First-principles data

Formula & Symmetry & System & Method & Remark & Result \\
\hline
NbTa$_2$P & No. 63 & - & HSE06 & doubtful: it includes the strain energy of another functional's geometry & enthalpy of formation -0.76 eV per atom \\
laurionite-type BaHOI & - & substitutional Y impurity at the Ba site ($\mathrm{Y_{Ba}}$), on 1 of 8 sublattice sites & r2SCAN & - & substitution energy E$_{sub}$ 1.75 eV \\